With PBEsol, we obtain for Ba2Pd3Ga4Sn [C222] a density of states within about 0.4 eV of the Fermi level of 0.540 states/eV per atom.

Calculations on the neutral boron self-interstitial in MgB [R-3m] (supercell of 52 atoms) with HSE06 yield a density of states within about 0.4 eV of the Fermi level of 0.170 states/eV per atom.

With r²SCAN, we obtain for neutral interstitial hydrogen in HfNi₆Si₄ [P-6m2] (supercell of 33 atoms) a density of states within about 0.4 eV of the Fermi level of 0.430 states/eV per atom.

Calculations on La2YAg6Al6 [Fmmm] with r2SCAN+D3(BJ)-ATM yield a density of states within about 0.4 eV of the Fermi level of 0.501 states/eV per atom.

Calculations on TiAl2 [Cmmm] with PBEsol yield a density of states within about 0.4 eV of the Fermi level of 0.484 states/eV per atom.

Calculations on PdCuIn₄ [I422] with WC yield a density of states within about 0.4 eV of the Fermi level of 0.384 states/eV per atom.

With N12, we obtain for the neutral barium self-interstitial in BaGaAl [P3m1] (supercell of 54 atoms) a density of states within about 0.4 eV of the Fermi level of 0.699 states/eV per atom.

With PBEsol, we obtain for a neutral Ca vacancy in Ca3TlN [Pm-3m] (40-atom cell) a density of states within about 0.4 eV of the Fermi level of 0.680 states/eV per atom.